Q: What does DFT-HSE06 give for Ga replacing Al adjacent to an O vacancy in alpha-alumina (charge -1, spin 1/2, about C1 symmetry, nucleus: O with 4 Al at 1.85 to 2.02 Å, 2.96 Å from the atom with the most spin)?
A: The ¹⁷O A-tensor eigenvalue of smallest magnitude is -37.2 MHz, the oxygen-17 hyperfine interaction tensor eigenvalue with the middle absolute value is -37.3 MHz, the ¹⁷O A-tensor eigenvalue of largest magnitude is -54.6 MHz and the core-polarization contribution to the ¹⁷O isotropic hyperfine coupling constant is 3.99 MHz.